* vacuum-separated ZrO2 (010) slab containing 6 cation layers and constructed from the monoclinic structure (space group P21/c), adsorbate density 2 HCl/27 Å² on each face: r²SCAN+rVV10 (remark: not checked against measurements) tensile (+) or compressive (−) surface stress along the cell's 5.13 Å axis -3.03 N/m, tension-positive surface stress at right angles to the cell's 5.13 Å side -2.38 N/m, unsigned shear surface stress along the cell's 5.13 Å side 0.50 N/m